Computed values

r²SCAN predicts that orthorhombic AuNa$_{2}$As (space group Cmcm) has an average volume per atom of 22.5 Å³ per atom.

r²SCAN predicts that tetragonal Ga$_{2}$BaSe$_{4}$ (space group I4/m) has an average volume per atom of 29.0 Å³ per atom.